LDA predicts that Pt substituting for Ru in YRuIn3 (space group Pm-3m) (1 in 6) has a DOS near EF (about ±0.4 eV) of 0.457 states/eV per atom.